Computed values

monoclinic Cs$_2$Ge$_3$Te$_5$(010) surface (C2/m), 6.5 Å film
functional: r²SCAN+rVV10
electron work function: 4.13 eV

monoclinic ordered PdSe$_{0.5}$S$_{1.5}$ (Pc), nanosheet, 1 layer
functional: r2SCAN meta-GGA
CBM depth below vacuum: 4.55 eV

trigonal RaAs$_2$O$_6$ (P-31m)
functional: DFT (PBEsol)
c$_{13}$: 54.83 GPa
c$_{33}$: 160.3 GPa
c$_{44}$: 40.36 GPa
Poisson's ratio (Voigt–Reuss–Hill average): 0.292
longitudinal sound speed in the polycrystalline material: 5.438 km s⁻¹
shear sound speed (polycrystalline): 2.947 km s⁻¹

SrCa2Au (P4/mmm), neutral Ca vacancy, 32-atom cell, from the pure elements
functional: HSE06 hybrid DFT
remark: doubtful: it includes the strain energy of another functional's geometry
formation energy: 1.28 eV

monoclinic ordered Sn$_{0.375}$Si$_{0.625}$ (Pm), Al-on-Sn substitution ($\mathrm{Al_{Sn}}$) (site 1 of 3), 1 in 12
functional: HSE06 hybrid DFT
theoretical max. energy gap near E$_F$: 0.673 eV
theoretical energy gap between occupied and unoccupied states: 0.000 eV

RhCu$_4$Al$_5$, thin film exposing the (110) face, about 9 Å thick ({310} on the underlying cubic axes), with Ni for the outermost Cu
functional: HSE06 hybrid DFT
electron work function: 4.30 eV

rhombohedral BaPdAg$_2$Ga$_4$(10-10) surface (R-3m), 5.1 Å film
functional: DFT (PBEsol)
electron work function: 3.72 eV

Cs4CdZnPb2 (C2/m), Hg substituting for Zn, 1 in 4
functional: r2SCAN meta-GGA
substitution energy E$_{sub}$: -0.40 eV